Simulation summary

| Formula | Symmetry | Functional | Average volume per atom [Å3/atom] |
|---|---|---|---|
| CaCoGe$_3$ | Cmmm | r²SCAN | 18.4 |